Calculated properties

[r2SCAN+rVV10] Fe-Rh compound Fe3Rh5 (space group P4/mmm): magnetic moment = 1.3 μB per atom
[DFT-LDA] U2CoS5 (space group C2/c): magnetic moment = 0.4 μB per atom
[SOGGA] CoFe3Ni4 (space group P4/mmm): magnetic moment = 1.5 μB per atom
[DFT (PBEsol)] Ta-Mn-Pd compound TaMnPd6 (space group P4/mmm), external pressure of 5 GPa: magnetic moment = 0.6 μB per atom